DFT results

Q: What does DD-RSH-CAM give for a F interstitial in cubic Dy2O3 (remark: a lower state may be missing; a charge may not be stable; the host's gap may be too wide; this method missed its lab check; 4f levels left out)?
A: The donor level (0/+) above Ev is 0.10 eV and the donor ionization energy (0/+) is 6.64 eV.

Task: estimate the r²SCAN result for interstitial O in zinc-blende SiGe (space group F-43m) (an ordered alloy, charge 0, Cs symmetry, atom: the defect's O, with 1 Si and 1 Ge as neighbours).
Answer: angle at the oxygen atom between its bonds to Si and Ge 145 °

Task: estimate the r²SCAN result for a Sb substitutional on Ge in rutile GeO2 (charge state +1).
Answer: O Bader charge (mean of 6 atoms, 2.0 Å from defect centre) -1.28 e, Ge Bader charge (mean of 2 atoms, 2.9 Å from defect centre) 2.59 e, O Bader charge (mean of 4 atoms, 3.3 Å from defect centre) -1.29 e and O Bader charge (mean of 3 atoms, 3.5 Å from defect centre) -1.29 e

Task: estimate the DD-RSH-CAM result for Au on Hf's site in HfO2 (space group Pca21) (remark: spin-orbit coupling matters here, and is left out; less sure for a partly filled d or f shell).
Answer: donor level (0/+) above Ev 1.68 eV, donor ionization energy (0/+) 5.42 eV, acceptor ionization energy (-/0) 2.18 eV, acceptor level (-/0) below Ec 4.93 eV, double acceptor level (2-/-) above Ev 3.45 eV and double acceptor level (2-/-) below Ec 3.66 eV

Task: estimate the ωB97M-V//ωB97X-D3(BJ) result for gaseous GaCl (name: gallium monochloride) (remark: not checked against measurements).
Answer: adiabatic ionisation potential (AIP) 9.92 eV, adiabatic electron affinity Eea 0.16 eV and VDE (anion) 0.26 eV

Q: What does PBE0-D3(BJ)//ωB97X-D3(BJ) give for the gas-phase ion-pair formation e⁻ + iPrOH → (CH3)2COH⁺ + H⁻ + e⁻ (parent molecule: isopropanol) (remark: not checked against measurements)?
A: The 0 K thermochemical threshold energy is 9.34 eV.

Q: What does r²SCAN give for the Al-Ru pair (Al on Cu's site and Ru on Cu's site) in Cu (space group Fm-3m) (108-site supercell, 2.52 Å apart, on lattice sites 2.53 Å apart, sharing 4 host neighbours)?
A: The shortest ruthenium-copper distance is 2.56 Å and the off-center displacement of Ru is 0.00 Å.

Task: estimate the scalar-relativistic PBE0 result for an isolated C⁰–Kr⁰ atom pair (state: lowest found, energy reference: free atoms) (remark: not checked against measurements).
Answer: E_int at R = 0.4 Å 909.8 eV, E_int at R = 0.45 Å 658.5 eV, E_int at R = 0.5 Å 488.6 eV, E_int at R = 0.6 Å 288.0 eV, E_int at R = 0.7 Å 180.3 eV and E_int at R = 0.8 Å 114.2 eV

Task: estimate the r2SCAN-D4//ωB97X-D3(BJ) result for the gas-phase oxygen transfer Ir(acac) + N2O → IrO(acac) + N2 (acac: acetylacetonate) (remark: the same calculation in ωB97M-V missed its lab check on transition metals' reaction enthalpies; strong spin-orbit coupling is left out).
Answer: molar reaction enthalpy ΔrH at T = 298 K -322.3 kJ/mol

Task: estimate the r²SCAN result for an O atom (bonded to 3 In and 1 Ga; 3.68 Å from the defect) at an O vacancy holding two H (charge 0; as two H on metals; the missing O was bonded to 2 In, 1 Ga and 1 Zn; nearest metals Ga at 2.0 Å, In at 2.4 Å, Zn at 2.4 Å, In at 2.5 Å and In at 3.2 Å) in In-Ga-Zn oxide (amorphous, 4:1:1 metal atomic ratio) (remark: such values missed their lab check; a learned potential made the glass).
Answer: ¹⁷O NMR quadrupolar coupling parameter C_Q 3.99 MHz and EFG asymmetry parameter η 0.39

Task: estimate the RPBE result for B2 RuSi (remark: not checked against measurements).
Answer: Fermi surface area (both spin channels included) 18.1 Å⁻², average Fermi velocity 11.1 ×10⁵ m/s and DOS at EF 0.135 states/(eV atom)

Q: What does HSE06 (partly with r2SCAN force constants) + T-matrix and Boltzmann transport give for an Au interstitial in diamond-cubic Ge (charge state +1, free-carrier scattering neglected, defect concentration 1 × 10²⁰ cm⁻³) (remark: the same calculation in r2SCAN missed its lab check on dopants that give free carriers; rough, as an atom is too loosely held to be harmonic)?
A: The lattice thermal conductivity κL at 200 K is 35.9 W/mK, the lattice thermal conductivity κL at 400 K is 22.4 W/mK and the lattice thermal conductivity κL at 600 K is 16.7 W/mK.

Task: estimate the HSE06 on r2SCAN+rVV10 geometries result for wurtzite GaN with Er on 25% of the cation sites (stress-free, one quasi-random Ga36Er12N48 cell) (remark: this method missed its lab check; 4f levels left out).
Answer: computed E_gap (counting any defect levels) 3.14 eV

Q: What does HISS give for V_O with 2 added H near the a-HfO2/a-InGa3Zn2O8 interface (6.3 Å into the a-InGa3Zn2O8 from interface 1) (remark: one site in one model; the passivant doesn't stay bonded at the defect; a nearby site is lower; a lower state of another sort isn't counted; not checked against measurements)?
A: The energy released on binding 2 free H atoms, for EF = E_CBM of amorphous InGa3Zn2O8 is 4.15 eV.

Q: What does ωB97X-D3(BJ) give for the transition state of the gas-phase reaction Al(CH3CH(CH3)O)(CH3)2 + SiH(OSiH3)3 → Al(Si(OSiH3)3)(CH3)2 + CH3CH(CH3)OH (singlet path, step 1 of 2; second reactant: a molecular model of a hydride; surface modeled: silica) (remark: another of the model's groups binds in the highest saddle, which may lie too low)?
A: The length of the Al–O bond that is cleaved in the reaction is 1.87 Å, the Mayer bond index of the Al-O bond that the reaction cleaves is 0.67, the length of the H–Si bond that is cleaved in the reaction is 1.88 Å, the Mayer bond index of the H-Si bond that the reaction cleaves is 0.53, the r(Al–Si) for the bond made in the reaction is 3.10 Å and the Mayer bond order of the Al–Si bond formed in the reaction is 0.00.

Task: estimate the r²SCAN result for TiCr2 (space group No. 227).
Answer: cell length a 6.8222 Å
When it is measured, a = 6.993 Å (C15).

Q: What does r²SCAN give for an In atom (bonded to 5 O; to 6 O without the defect; 2.37 Å from the defect) at an O vacancy (charge +2; the missing O was bonded to 2 In and 2 Zn; nearest metals Zn at 2.2 Å, In at 2.4 Å, In at 2.4 Å, Ga at 3.0 Å and Zn at 3.5 Å) in non-crystalline InGaZnO4 (remark: such values missed their lab check, which had only other elements; a learned potential made the glass; includes a lasting rearrangement of the glass)?
A: The ¹¹⁵In nuclear quadrupole coupling constant (C_Q) is 332 MHz and the EFG asymmetry parameter η is 0.82.

Task: estimate the ωB97M-V//ωB97X-D3(BJ) result for gaseous TaH2⁺ (triplet, cation of: tantalum dihydride) (remark: the singlet is spin-contaminated, so the true gap is probably about twice this).
Answer: electronic energy of the singlet state with respect to the triplet state 0.19 eV

Task: estimate the r²SCAN result for a Ti substitutional on Al in CuAl (space group No. 12) (4i Wyckoff site of Al, closest atom Cu at a distance of 2.43 Å, unit cell with β = 125°).
Answer: relaxation volume in a 240-site supercell 2.8 Å³, shortest defect–Cu distance 2.50 Å, Ti defect-atom offset from the site center, Δr 0.10 Å and net atomic charge of the Ti defect atom from Bader analysis 1.29 e

Task: estimate the harmonic transition-state theory on RPBE//rev-vdW-DF2 result for Ti(C2H4)Br3* dissociation to TiBr3* + C2H4* on Al3Ti(110)-Al (remark: the program warned about an electronic state).
Answer: log10 kb (s⁻¹ per site, unit coverages) at 300 °C 11.4

Q: What does r2SCAN+rVV10 give for the reaction O-H* + Hf(NMe2)4 → O-Hf(NMe2)3* + HNMe2 (Hf(NMe2)4 = tetrakis(dimethylamido)hafnium) at a full inhibitor layer of aniline (bound by aniline + OH* → C6H6N* + H2O; 2.3 per nm²), less one molecule per cell, on hydroxylated monoclinic ZrO2(-111) with 4.5 bridging OH nm⁻² (1.33 nm² periodic slab model) (remark: other bonds change too)?
A: The q_Bader of the reacting H atom at the transition state is 0.55 e, the q_Bader of the reacting Hf atom at the transition state is 2.58 e and the q_Bader of the reacting N atom at the transition state is -1.25 e.

Task: estimate the transition-state theory on r2SCAN+rVV10 result for dicarbonyl(cyclopentadienyl)(ethyl)ruthenium adsorbed on a full inhibitor layer of (dimethylamino)trimethylsilane (bound by SiMe3(NMe2) → SiC5H14N* + ½ H2; 1.9 per nm²) on Ru(0001) (clean surface) (1.57 nm² periodic slab model) (remark: not checked against measurements; with estimated vibrations).
Answer: base-10 logarithm of the rate constant for desorption of the intact molecule in s⁻¹ at 150 °C 12.4

Q: What does r2SCAN+SOC give for Nb3Al2C (space group No. 213) (r2SCAN-relaxed structure)?
A: The average Fermi velocity is 3.05 ×10⁵ m/s.

Task: estimate the B2GP-PLYP-D3(BJ)//ωB97X-D3(BJ) result for the reaction MnO3Cl(g) + e⁻ → MnO2Cl⁺(g) + O(g) + 2e⁻ (remark: not checked against measurements; the double hybrid and the other functionals disagree).
Answer: 0 K thermochemical threshold energy 18.87 eV

Q: What does r2SCAN+rVV10 give for gallium-doped Hf0.5Zr0.5O2, antipolar orthorhombic phase (Pbca), 6.25% of cation sites doped, 1.56% of oxygen sites vacant as compensation (+2% biaxial strain relative to the polar phase's (111) plane, lowest-energy orientation for this phase, one Hf15Zr15Ga2O63 SQS cell)?
A: The effective CN of Ga is 4.7, the average bond length of Ga is 1.966 Å, the effective CN of Hf is 6.8, the average bond length of Hf is 2.144 Å, the effective CN of Zr is 6.6 and the average bond length of Zr is 2.152 Å.

Q: What does rev-vdW-DF2//r2SCAN+rVV10 give for the reaction WF5* + H2 → WHF4* + HF on amorphous Al2O3 with 7.2 OH per nm², carrying the product of O-H* + WF6 → O-WF5* + HF (1.11 nm² cell) (remark: not checked against measurements; one patch of a glass that a learned potential made; the precursor's own reaction is doubtful; the slab has a lower form)?
A: The energy barrier with respect to the adsorbed state is 1.70 eV, the energy of the transition state with respect to the separated reactants is 1.59 eV, the E(adsorbed products) − E(separated reactants) is 0.77 eV, the overall energy change of reaction from isolated reactants to isolated products is 1.59 eV and the energy cost of desorbing the volatile by-product is 0.82 eV.

Q: What does r2SCAN+rVV10 give for the band of the torsion of OH bonded to Si (mixed with the bend of NH bonded to two Si; 3 modes per cell) on β-phase Si3N4 (0001) surface with areal densities of 6.0 OH/nm² and 6.0 NH/nm² (slab model with a cell area of 1.5 nm²) (remark: less sure, as it couples to atoms that were held)?
A: The band composition (share of the assigned motion) is 56 %.

Q: What does rev-vdW-DF2//r2SCAN+rVV10 give for the reaction OH* + Hacac → acac* + H2O (Hacac = acetylacetone (enol)) on model native oxide of W: a-WO3, 4.1 OH nm⁻² (1.46 nm² periodic slab model) (remark: not checked against measurements; one patch of a glass that a learned potential made; other bonds change too)?
A: The E(adsorbed products) − E(separated reactants) is 0.08 eV, the overall energy change of reaction from isolated reactants to isolated products is 0.65 eV and the energy cost of desorbing the volatile by-product is 0.57 eV.

Q: What does r2SCAN (VASP) give for substitutional N on the P sublattice at an anti-phase boundary on (110) in GaP (space group No. 216) (after a lateral shift from the ideal structure, charge state 0)?
A: The Bader charge of N at the site nearest the fault plane is -1.5 e, the d_min(N–P) at the site closest to the fault plane is 1.815 Å, the off-center displacement of N at the site closest to the fault plane is 0.06 Å, the Q_Bader(N), far from the fault is -1.4 e, the distance from N to its nearest Ga neighbor in the bulk-like region far from the fault is 2.062 Å and the off-site shift Δr(N) at a site remote from the fault is 0.01 Å.

Q: What does PBE0-D3(BJ)//ωB97X-D3(BJ) give for the gas-phase DEA channel Ru(O2CH) + e⁻ → Ru⁻ + O2CH (remark: not checked against measurements; an atom's spin-orbit lowering may be too small)?
A: The 0 K thermochemical threshold energy is 2.78 eV.

Task: estimate the HSE result for La,Si-codoped polar orthorhombic (Pca2_1) HfO2 with La on 6.25% and Si on 3.12% of the cation sites and compensating vacancies on 1.56% of the O sites (zero stress, one Hf29La2SiO63 special quasirandom structure (SQS)) (remark: not checked against measurements; a more distorted form of the stress-free polar phase is lower).
Answer: isotropic aggregate bulk modulus, (KV + KR)/2 195 GPa and Hill shear modulus, GH 95 GPa

Q: What does rev-vdW-DF2 give for CH3C(C)NH2 adsorbed on Co(0001)?
A: The shortest C-Co distance (adsorbate C, surface Co) is 1.87 Å, the shortest N-Co distance (adsorbate N, surface Co) is 2.08 Å, the maximum C–C bond distance in the adsorbate is 1.50 Å, the length of the longest C-H bond within the adsorbed species is 1.11 Å, the length of the C–N bond in the adsorbed state is 1.48 Å and the length of the N–H bond in the adsorbed state is 1.03 Å.